{"formula": "P_Ge at the TiGe2(010)/Ge(001) interface", "case": "1.24×10¹⁴ cm⁻²", "xc": "HSE06", "remark": "the contact is strongly strained; the reference site may not be converged; an idealized interface; the same calculation in r2SCAN failed its lab check", "interfacial segregation energy (Ge bulk reference) [eV]": -1.51, "ΔE_seg (TiGe2 bulk → interface) [eV]": -0.45, "energy to move the dopant from the germanium interior to the TiGe2 interior [eV]": -1.06}
{"formula": "monoclinic Li3TaO4(001) grown on tetragonal MnO2(110)", "xc": "r2SCAN+rVV10", "ideal work of separation (W_sep) [J m-2]": 1.28, "shortest interatomic distance across the interface [Å]": 1.84, "interface dipole (ID) [eV]": -1.39}
{"formula": "cubic ZrRu(100) on top of rock-salt MgO(100)", "xc": "r2SCAN+rVV10 with HSE06 band edges", "remark": "this method failed a lab check: a barrier's change between two metals on one substrate", "barrier height ΦBn [eV]": 3.12, "barrier height ΦBp [eV]": 3.58}
{"formula": "VPd2 contact on InP(110)", "xc": "r2SCAN", "specific interface energy γi [J m-2]": 0.09}
{"formula": "WTe2/W0.25Mo0.75Te2 heterobilayer", "xc": "r2SCAN+rVV10 with HSE06 band edges", "remark": "this method failed a lab check: barrier for holes", "Ev(Mo0.75W0.25Te2) - Ev(WTe2) [eV]": -0.255}
{"formula": "R-3c LaCuO3(10-14) on R-3m Sb2Te3(0001)", "xc": "r2SCAN+rVV10", "remark": "this method failed a lab check: work of separation", "ideal work of separation (W_sep) [J m-2]": 0.64}
{"formula": "Ag3Sn contact on diamond(100)", "xc": "r2SCAN", "specific interface energy γi [J m-2]": 4.46}
{"formula": "orthorhombic PbO(100) on a tetragonal AgInS2(101) substrate", "xc": "r2SCAN+rVV10 with HSE06 band edges", "Ev(PbO) - Ev(AgInS2) [eV]": 0.19, "Ec(PbO) - Ec(AgInS2) [eV]": 1.64}
{"formula": "Nb3Sn on CdZnTe2(001)", "xc": "r2SCAN", "specific interface energy γi [J m-2]": 0.76}
{"formula": "cubic ZrB12(110) on top of trigonal Te(10-10)", "xc": "r2SCAN+rVV10 with HSE06 band edges", "remark": "this method failed a lab check: a barrier's change between two metals on one substrate", "barrier height ΦBn [eV]": 0.31, "barrier height ΦBp [eV]": 0.10}
{"formula": "Se_Si at the Er3Si5(0001)/Si(111) interface", "case": "1.3×10¹⁴ cm⁻²", "xc": "r2SCAN", "remark": "a lone dopant may differ; an idealized interface; this method failed its lab check", "site energy w.r.t. the main interface site (substitutional, bulk-like Si) [eV]": 1.73, "energy at the substitutional site in the sixth Si atomic layer relative to the main interface site [eV]": 1.71, "energy at the substitutional site in the third Si atomic layer relative to the main interface site [eV]": 1.61, "energy with respect to the main interfacial site when replacing Si in the first atomic layer of silicon [eV]": 0.62, "energy difference ΔE (Si site in the 2nd Er3Si5 atomic plane minus main interfacial site) [eV]": 0.00, "energy difference ΔE (Si site in the bulk-like region of Er3Si5 minus main interfacial site) [eV]": -0.87}
{"formula": "ZrMo2 contact on Ga2AsP(001)", "xc": "r2SCAN", "specific interface energy γi [J m-2]": 0.24}